DFT results

(2×1) Si(100) with F on every dimer atom, one each, etch step (*Si)2(*SiF)Si• + COF2(g) → (*Si)2(*SiF)SiF + COF(g) (the dangling bond taking F from COF2), 1.18 nm^2 surface supercell by r2SCAN+rVV10 -> interatomic Si-F distance in the activated complex (bond made by the reaction) 1.99 angstrom, F-C separation at the saddle point (bond broken in the reaction) 1.58 angstrom, lower bound on the imaginary-mode wavenumber of the transition state 717 cm-1
α-cristobalite SiO₂(101) surface with 4.9 single silanols/nm², etch step (*NH)2(*O)SiF + HF(g) → (*NH)2SiF2 + *OH (HF breaking the Si-O back bond; NH in place of two of the site's O neighbours), supercell cross-section 1.63 nm² by r2SCAN+rVV10 -> Si-F distance at the transition state (a bond that the reaction forms) 1.99 Å, O-H distance at the transition state (a bond that the reaction forms) 1.13 Å, scissile F–H bond length in the transition structure 1.24 angstrom, scissile Si–O bond length in the transition structure 1.79 angstrom, lower bound for the imaginary wavenumber at the transition state 501 cm-1
Si0.5Ge0.5(100)-(2×1), with one H on each dimer atom, etch step (*Ge)(*GeH)(*Si)SiH + HF(g) + HF(g) → (*Ge)(*GeH)(*Si)SiF + HF(g) + H2(g) (HF replacing H, with a second HF as the proton's relay), at a site where one Si atom starts bonded to H at 1.49, Si at 2.36, Ge at 2.40, Ge at 2.45 Å, 1.22 nm² cell by r2SCAN+rVV10 (remark: one random arrangement of the alloy) -> interatomic Si-F distance in the activated complex (bond made by the reaction) 2.02 angstrom, interatomic F-H distance in the activated complex (bond made by the reaction) 1.11 angstrom, H-H distance at the transition state (a bond that the reaction forms) 0.92 Å, F-H distance at the transition state, a bond that the reaction breaks, shorter of two 1.18 angstrom, F–H distance at the saddle point, longer of two bonds broken by the reaction 1.27 angstrom, Si-H separation at the saddle point (bond broken in the reaction) 1.69 angstrom